Calculated properties

| crystal | case | method | on-site force constant of Ag (in any direction) [eV/Å²] |
|---|---|---|---|
| rock-salt magnesium oxide | Ag_Mg, charge -1 | DFT-r2SCAN | 9.1 |